First-principles data

DD-PBE0 run on Si self-diffusion along the Σ3 (111)[1-10] symmetric tilt grain boundary in diamond-cubic Si, charge 0 (remark: not checked against measurements; a filled level lies in the conduction band, so the defect's own charge may not be the cell's; its electronic state is unsure) finished: energy barrier for migration of silicon self-interstitials parallel to [1-10] = 0.41 eV, energy barrier for migration of silicon self-interstitials parallel to [11-2] = 0.41 eV
r²SCAN-D4//ωB97X-D3(BJ) run on gas-phase dissociation TeH(NHtBu) → TeH + NHtBu (remark: not checked against measurements) finished: energy required to break the bond at T = 0 K = 1.76 eV
r²SCAN ΔSCF run on amorphous In-Ga oxide (In:Ga = 1:5), O atom (neighbours Ga at 1.82 Å (which has 4 O), Ga at 1.86 Å (5 O), Ga at 2.10 Å (5 O); 2.21 Å from the defect) at an O vacancy (charge +2; the missing O was bonded to 3 Ga; nearest metals Ga at 2.0 Å, Ga at 2.0 Å, Ga at 2.3 Å, Ga at 2.8 Å and Ga at 3.0 Å) (remark: not checked against measurements; a learned potential made the glass; without the cell's charged background, about 0.2 eV higher per unit of positive charge) finished: oxygen 1s core-level binding energy minus its mean value in the film without defects = 0.47 eV
RPBE on rescaled r²SCAN geometries run on N1 Zr1 (space group Fm-3m), B at a vacancy trap on the Zr sublattice, 3-fold N-coordinated B, relative to the defect-free host, chemical potentials of α-rhombohedral B and pure Zr (remark: not checked against measurements) finished: E_sol (no ZPE) = 4.33 eV
ωB97M-V//ωB97X-D3(BJ) run on gas-phase ion-pair formation e⁻ + Co(CO)(NO)(thf) → Co(CO)(thf)⁺ + NO⁻ + e⁻, thf: tetrahydrofuran (remark: not checked against measurements; spin-contaminated) finished: thermochemical threshold at 0 K = 7.04 eV
r2SCAN run on zinc-blende AlAs (space group F-43m), sulfur diffusing interstitially, path: the lowest for long-range travel, charge 0 (remark: not checked against measurements) finished: Em = 0.84 eV, migration volume (positive if pressure raises the barrier) = 2.9 Å³, strain derivative of the migration barrier for biaxial strain in the (001) plane (tensile positive), minimum over orientations = -41 meV/%, strain derivative of the migration barrier for biaxial strain in the (001) plane (tensile positive), maximum over orientations = 38 meV/%, lower limit over orientations of the slope of hopping barrier versus tensile strain, uniaxial loading along [110] = -32 meV/%, maximum strain derivative of the migration barrier over orientations, uniaxial stress along [110] (tensile strain positive) = 69 meV/%
r²SCAN-D4//ωB97X-D3(BJ) run on the reactant complex of the gas-phase ligand exchange WOF4 + Al(N(CH3)2)3 → WO(N(CH3)2)F3 + Al(N(CH3)2)2F, singlet (remark: not checked against measurements) finished: enthalpy at 298 K with respect to the infinitely separated reactants = -140.6 kJ mol⁻¹
BEEF-vdW on rev-vdW-DF2 geometries run on bare rutile TiO2(110), ordered monolayer of the carboxylic acid C12H24O3 (R-COOH → RCOO* + H*, R = 11-hydroxyundecyl, H* on a surface anion), 3.49 molecules/nm², 2 per cell (remark: not checked against measurements; sensitive to the slab's thickness) finished: average reaction energy per adsorbate (uncoated surface and gas as reference, negative = favourable) = -1.98 eV